Computed values

We ran r2SCAN+U on MoF3 in R-3c and found that its mean on site force constant (Mo) is 426 N/m and its mean on site force constant (F) is 136 N/m. When AgNiF₆ in P2₁/c is calculated with r2SCAN+U, the mean on site force constant (Ag) is 344 N/m, the mean on site force constant (Ni) is 428 N/m and the mean on site force constant (F) is 116 N/m. When Ba₄OI₆ in P6₃mc is calculated with r2SCAN+rVV10, the mean on site force constant (Ba) is 66 N/m, the mean on site force constant (O) is 80 N/m and the mean on site force constant (I) is 39 N/m. When CsHoZnSe3 in Cmcm is calculated with r2SCAN+rVV10, the mean on site force constant (Cs) is 29 N/m, the mean on site force constant (Ho) is 122 N/m, the mean on site force constant (Zn) is 96 N/m and the mean on site force constant (Se) is 103 N/m. We ran DFT (r2SCAN) on K₂HgO₂ in I4/mmm and found that its mean on site force constant (K) is 44 N/m, its mean on site force constant (Hg) is 253 N/m and its mean on site force constant (O) is 145 N/m. When BaNiF₄ in Cmc2₁ is calculated with r2SCAN+U, the mean on site force constant (Ba) is 107 N/m, the mean on site force constant (Ni) is 236 N/m and the mean on site force constant (F) is 94 N/m. When CrB-type ScSi is calculated with DFT (r2SCAN), the mean on site force constant (Sc) is 132 N/m and the mean on site force constant (Si) is 153 N/m. When Nb₂CS₂ in R-3m is calculated with r2SCAN+rVV10, the mean on site force constant (Nb) is 229 N/m, the mean on site force constant (C) is 228 N/m and the mean on site force constant (S) is 167 N/m. When ZrTiAs in I4/mmm is calculated with DFT (r2SCAN), the mean on site force constant (Zr) is 165 N/m, the mean on site force constant (Ti) is 176 N/m and the mean on site force constant (As) is 182 N/m. We ran r2SCAN+U on Fr2SrV4O12 in P4/mmm and found that its mean on site force constant (Fr) is 42 N/m, its mean on site force constant (Sr) is 80 N/m, its mean on site force constant (V) is 795 N/m and its mean on site force constant (O) is 252 N/m. When Cs3RbCl4 in Cmmm is calculated with r2SCAN+rVV10, the mean on site force constant (Cs) is 31 N/m, the mean on site force constant (Rb) is 26 N/m and the mean on site force constant (Cl) is 27 N/m. We ran r2SCAN+rVV10 on RbMgScBr₆ in P-31c and found that its mean on site force constant (Rb) is 29 N/m, its mean on site force constant (Mg) is 74 N/m, its mean on site force constant (Sc) is 139 N/m and its mean on site force constant (Br) is 61 N/m. We ran r2SCAN+rVV10 on half-Heusler LaPdBi and found that its mean on site force constant (La) is 116 N/m, its mean on site force constant (Pd) is 53 N/m and its mean on site force constant (Bi) is 101 N/m. We ran DFT (r2SCAN) on PbSb₂O₆ in P-31m and found that its mean on site force constant (Pb) is 71 N/m, its mean on site force constant (Sb) is 580 N/m and its mean on site force constant (O) is 222 N/m. We ran DFT (r2SCAN) on ErPt2Si2 in P4/nmm and found that its mean on site force constant (Er) is 85 N/m, its mean on site force constant (Pt) is 174 N/m and its mean on site force constant (Si) is 171 N/m. When layered antiperovskite Li₇O₂Br₃ in I4/mmm is calculated with DFT (r2SCAN), the mean on site force constant (Li) is 50 N/m, the mean on site force constant (O) is 138 N/m and the mean on site force constant (Br) is 50 N/m. We ran r2SCAN+rVV10 on SrS3 in Aea2 and found that its mean on site force constant (Sr) is 75 N/m and its mean on site force constant (S) is 136 N/m. When HgGeTe in P3m1 is calculated with r2SCAN+rVV10, the mean on site force constant (Hg) is 32 N/m, the mean on site force constant (Ge) is 59 N/m and the mean on site force constant (Te) is 70 N/m. When MAX-phase Mo₂GaC is calculated with DFT (r2SCAN), the mean on site force constant (Mo) is 228 N/m, the mean on site force constant (Ga) is 107 N/m and the mean on site force constant (C) is 231 N/m. We ran DFT (r2SCAN) on LaCu₃Rh₄O₁₂ in Im-3 and found that its mean on site force constant (La) is 160 N/m, its mean on site force constant (Cu) is 317 N/m, its mean on site force constant (Rh) is 427 N/m and its mean on site force constant (O) is 225 N/m. When SnP₂O₇ in P-1 is calculated with DFT (r2SCAN), the mean on site force constant (Sn) is 466 N/m, the mean on site force constant (P) is 1040 N/m and the mean on site force constant (O) is 388 N/m. When SrCu2SiS4 in I-42m is calculated with DFT (r2SCAN), the mean on site force constant (Sr) is 71 N/m, the mean on site force constant (Cu) is 37 N/m, the mean on site force constant (Si) is 307 N/m and the mean on site force constant (S) is 150 N/m. We ran r2SCAN+U on MnGa₂F₆ in C2/c and found that its mean on site force constant (Mn) is 169 N/m, its mean on site force constant (Ga) is 314 N/m and its mean on site force constant (F) is 126 N/m. When Sr₅SeS₄ in C2/m is calculated with r2SCAN+rVV10, the mean on site force constant (Sr) is 85 N/m, the mean on site force constant (Se) is 86 N/m and the mean on site force constant (S) is 79 N/m. When XeF₄ in P2₁/c is calculated with r2SCAN+rVV10, the mean on site force constant (Xe) is 482 N/m and the mean on site force constant (F) is 113 N/m. When Ba₂AgP in R-3m is calculated with r2SCAN+rVV10, the mean on site force constant (Ba) is 59 N/m, the mean on site force constant (Ag) is 18 N/m and the mean on site force constant (P) is 64 N/m. We ran r2SCAN+rVV10 on BaSi₂As₂ in P4₂mc and found that its mean on site force constant (Ba) is 57 N/m, its mean on site force constant (Si) is 186 N/m and its mean on site force constant (As) is 138 N/m. When MgFeP₄O₁₂ in C2/c is calculated with r2SCAN+U, the mean on site force constant (Mg) is 155 N/m, the mean on site force constant (Fe) is 177 N/m, the mean on site force constant (P) is 1045 N/m and the mean on site force constant (O) is 400 N/m. When Ca₃C₃Se in P-6m2 is calculated with DFT (r2SCAN), the mean on site force constant (Ca) is 99 N/m, the mean on site force constant (C) is 432 N/m and the mean on site force constant (Se) is 85 N/m. We ran r2SCAN+rVV10 on LaRhTe in F-43m and found that its mean on site force constant (La) is 136 N/m, its mean on site force constant (Rh) is 43 N/m and its mean on site force constant (Te) is 107 N/m. When NbCuGa₂ in P4/mmm is calculated with DFT (r2SCAN), the mean on site force constant (Nb) is 221 N/m, the mean on site force constant (Cu) is 72 N/m and the mean on site force constant (Ga) is 128 N/m. When Na2Cu(NO3)4 in P21/c is calculated with DFT (r2SCAN), the mean on site force constant (Na) is 40 N/m, the mean on site force constant (Cu) is 221 N/m, the mean on site force constant (N) is 949 N/m and the mean on site force constant (O) is 392 N/m.